DFT results

With HSE12, we obtain for I at the S position (IS) (site 3 of 3) in Cu2SiS3 [Fdd2, orthorhombic] (1 out of 12) a calculated width of the largest electronic gap close to EF of 1.284 eV, a calculated gap between the highest occupied and lowest unoccupied levels of 1.284 eV, a total spin moment per cell of 1 Bohr magnetons and a maximum site-projected spin moment of 0.175 Bohr magnetons. Experiment gives undoped Cu2SiS3 (phase not stated) a band gap of 2.56 eV.
With r²SCAN, we obtain for ScKRbSbTe4 [P2/m, monoclinic] a mean atomic volume of 35.3 Å3/atom.
With WC, we obtain for Al2ZnMgIr4 [I4/mmm, tetragonal] (remark: doubtful: it includes the strain energy of another functional's geometry) an enthalpy of mixing ΔH_mix from the P4/mmm end members Ir2ZnAl and Ir2MgAl of -5.079 meV per atom.
Calculations on the (11-20) surface of InSbSnS [R3m] (4.8 Å film) with HSE06 yield a CBM depth below vacuum of 3.72 eV.
With HSE06, we obtain for a (001) slab of BaAs2P [C2/m, monoclinic] (13.5-Å-thick slab) a calculated lowest direct bandgap of 1.047 eV.
Calculations on HgCu2SiSe2Te2 [Fmm2, orthorhombic] with AM05 yield a ΔHf of -0.11 eV per atom.
With vdW-DF3-opt2, we obtain for the (001) surface of YScIr [Pnma] (17.1 Å film) (remark: doubtful: it includes the strain energy of another functional's geometry) a surface energy of 1.29 J/m2.
With HISS, we obtain for Ca at the Li position (CaLi) in WLiF6 [Fm-3m, cubic] (1 out of 4) (remark: doubtful: the average over energy may be far from the value at the Fermi level itself, and can even change the other way) a density of electronic states g(E) within roughly 0.4 eV on either side of the Fermi level of 0.349 states/eV per atom.
With r²SCAN, we obtain for a neutral Au vacancy in LaAuGa5 [P4/mmm] (28-atom cell, from the pure elements) a formation energy of 1.41 eV.
Calculations on Ga4Co3 [R-3m, rhombohedral] with PET-OMat-S (machine-learned potential) (remark: without LO-TO splitting) yield a highest-frequency Γ mode without LO–TO splitting of 254 cm^-1.
Calculations on Co2Fe5 [R-3m, rhombohedral] with EAM (force field) yield a mean atomic volume of 11.5 Å3/atom.
With PBEsol+DMFT, we obtain for Ru2ZnO6 [P42/mnm] a largest screened d-shell local moment in the paramagnetic phase of 0.603 Bohr magnetons, a largest instantaneous d-shell magnetic moment of 1.787 Bohr magnetons and a quasiparticle mass renormalization of 1.508.
Calculations on a (11-20) slab of CrZnLa2O6 [R-3, rhombohedral] (11.1-Å-thick slab) with r²SCAN yield a maximum site-projected spin moment of 2.477 Bohr magnetons.
Calculations on Sn5Si4Ge [Cm, monoclinic] with r²SCAN yield a volumetric mass density of 4.736 g/cm3, a mean distance to the closest neighbouring atom of 2.521 Å, a unit-cell parameter a of 22.14 Å, a lattice parameter b of 4.224 Å, a cell length c of 6.061 Å and a β angle of the conventional unit cell of 105.6 °.
With SCAN, we obtain for a (100) slab of Pb4Se3Te [P21/m, monoclinic] (10.1-Å-thick slab) (remark: doubtful: the cells may differ in a second way, such as a distortion that only some of them made, so their differences needn't come from the stated change) an IP of 4.74 eV.
With GGA-PBEsol, we obtain for a neutral Sn monovacancy (VSn) (site 2 of 2) in SnHfO4 [Pmmm, orthorhombic] (24-atom supercell) a total spin moment per cell of 3.969 Bohr magnetons and a maximum site-projected spin moment of 0.581 Bohr magnetons.